Simulation summary

Mg3 cluster adsorbed on clean RuO2(110) (minimum-energy configuration found, non-reacted with the surface) was studied in r²SCAN+rVV10 (remark: this method missed its lab check; rests on an intact structure that is metastable against reacting with the surface; the slab's magnetism may be an artefact), where its binding energy per atom relative to isolated adatoms (positive = bound) equals -0.11 eV, its ΔE for detaching one adatom to infinite separation on the surface equals -0.28 eV, its energy per atom relative to the bulk metal equals -1.60 eV and its cohesive energy per atom of the adsorbed cluster, including its bonding to the surface, vs. free atoms (positive = bound) equals 3.42 eV. a 3-atom Zn cluster on graphene (lowest form found, unreacted with the surface) was studied in rev-vdW-DF2 (remark: the same calculation in r2SCAN+rVV10 missed its lab check), where its binding energy per atom relative to isolated adatoms (positive = bound) equals 0.06 eV, its ΔE for detaching one adatom to infinite separation on the surface equals 0.16 eV, its energy per atom relative to the bulk metal equals 0.91 eV and its cohesive energy per atom of the adsorbed cluster, including its bonding to the surface, vs. free atoms (positive = bound) equals 0.19 eV.